Q: What does r²SCAN give for HgInPSe (Pmn21)?
A: The net magnetic moment μ is 0.0 μB/atom.

Task: estimate the HSE06 result for Li$_4$WO$_5$ (I4).
Answer: net magnetic moment μ 0.0 μB/atom

Q: What does r²SCAN give for Ho$_2$Al$_3$Si$_2$ (C2/m) (remark: 4f moments left out)?
A: The net magnetic moment μ is 0.0 μB/atom.

Q: What does r²SCAN give for Ca$_2$Ti$_3$O$_8$ (C2/m)?
A: The net magnetic moment μ is 0.0 μB/atom.

Q: What does PBEsol give for Zr$_8$N$_7$ (C2/m)?
A: The net magnetic moment μ is 0.0 μB/atom.

Q: What does r²SCAN give for TmAlO3 (Pnma) (remark: 4f moments left out)?
A: The net magnetic moment μ is 0.0 μB/atom.

Q: What does r²SCAN give for Ti$_4$Cd$_2$N (Fd-3m)?
A: The net magnetic moment μ is 0.0 μB/atom.

Task: estimate the r²SCAN result for MnFeP2 (Pmc21).
Answer: net magnetic moment μ 0.0 μB/atom

Task: estimate the r²SCAN0 result for Ba$_{11}$Sr$_4$MgO$_{16}$ (I4/mmm).
Answer: net magnetic moment μ 0.0 μB/atom

Task: estimate the rev-vdW-DF2 result for Pt$_{11}$GeS$_{24}$ (R-3).
Answer: net magnetic moment μ 0.0 μB/atom

Task: estimate the r²SCANh result for Mg$_{32}$BC$_{15}$ (Im-3m).
Answer: net magnetic moment μ 0.0 μB/atom

Task: estimate the r²SCAN+rVV10 result for Ti3TaC2 (R-3m).
Answer: net magnetic moment μ 0.0 μB/atom

Q: What does r²SCAN give for Rb$_2$BaNb$_2$O$_7$ (I4/mmm)?
A: The net magnetic moment μ is 0.0 μB/atom.

Task: estimate the r²SCAN result for Hf$_2$TaMn$_3$ (P4/mmm) (remark: the magnetic order is undecided).
Answer: net magnetic moment μ 0.3 μB/atom

Q: What does r²SCAN+rVV10 give for ScHfRu$_2$ (Fm-3m)?
A: The net magnetic moment μ is 0.0 μB/atom.

Task: estimate the r²SCAN result for Dy$_2$Ni$_2$Zn (Cmmm) (remark: 4f moments left out).
Answer: net magnetic moment μ 0.0 μB/atom

Q: What does r²SCAN+rVV10 give for BaP$_2$ (P2$_1$/c)?
A: The net magnetic moment μ is 0.0 μB/atom.

Q: What does HSE06 give for NaLaScNbO$_6$ (C2/m)?
A: The net magnetic moment μ is 0.0 μB/atom.

Task: estimate the r²SCAN result for RbGd2CuS4 (Cmcm).
Answer: net magnetic moment μ 0.0 μB/atom

Task: estimate the r²SCAN result for LaBN$_2$ (P-1).
Answer: net magnetic moment μ 0.0 μB/atom

Task: estimate the r²SCAN+rVV10 result for BaCuTeF (P4/nmm).
Answer: net magnetic moment μ 0.0 μB/atom

Q: What does r²SCAN give for CsCuO$_2$ (Cmcm)?
A: The net magnetic moment μ is 0.0 μB/atom.

Q: What does r²SCAN+rVV10 give for spinel CoCr$_2$O$_4$?
A: The net magnetic moment μ is 0.4 μB/atom.
In the lab, it shows a saturation moment per atom of 0.0257 μB (spinel, 0 K).

Q: What does r²SCAN+rVV10 give for α-MnMoO$_4$ (C2/m)?
A: The net magnetic moment μ is 0.0 μB/atom.